r2SCAN ΔSCF on r2SCAN+rVV10 geometries run on amorphous SiO2 surface with OH at an areal density of 4.1 nm⁻², C atom (in a molecule with no bond to the surface; bonded to 3 H and C; one of 2 alike) of intact adsorbed iPrOH, at a coverage of 0.69/nm² (remark: its lab check passed, but had no case like this; one small patch, and a learned potential made the glass; the surface is metastable, as it has a lower form) finished: carbon 1s ionisation energy referred to the adsorbate-free surface's vacuum level after calibration against a single measured line = 290.12 eV